Computed values

[RPBE] symmetric [1-10] tilt boundary Σ19 (116) with C solute in its core in body-centred cubic W, number of solute atoms per unit GB area = 1.62 nm⁻² (remark: the same calculation in r2SCAN missed its lab check): segregation energy from its most stable site in bulk W (negative if bound) (most stable site) = -2.54 eV